Calculated properties

In$_{2}$CaSiO$_{6}$ (Cc, No. 9), -2.4% equibiaxial strain in (001) | r2SCAN0 | calculated direct band gap: 4.989 eV
LaF$_{3}$ (P6$_{3}$/mmc, No. 194), uniaxial [0001] strain of +1% | QSGW | calculated direct band gap: 12.81 eV | median energy of optical transitions: 18.42 eV [observed: unstrained LaF3 (P-3c1): band gap 9.7 eV]
HgCd$_{2}$Mg$_{3}$Se$_{6}$ (P3m1, No. 156) | HSE06 | calculated direct band gap: 1.614 eV | hole effective mass m$_{h}$* harmonically averaged over directions: 0.398 mₑ
MgZrS2 (P63/mmc), on the lattice of MgZrSe2 | HSE06 | calculated direct band gap: 1.208 eV
C13H11Br2N2Sb (Cm), -0.8% biaxial strain in the (001) plane | GW (G0W0@r2SCAN) | calculated direct band gap: 4.288 eV
Mg3P2 (C2/m) | HSE06 | calculated direct band gap: 2.536 eV | hole effective mass m$_{h}$* harmonically averaged over directions: 0.461 mₑ [observed: Mg3P2 (Ia-3): band gap 1.6 eV (approximate value)]
Rb2SBr4 (I4/mmm), +3% shear strain between [100] and [001] | GW (G0W0@r2SCAN) | calculated direct band gap: 4.409 eV
SnSr$_{2}$Cl$_{8}$ (C2/m, No. 12) | DD-r2SCANH | calculated direct band gap: 4.858 eV | median energy of optical transitions: 11.92 eV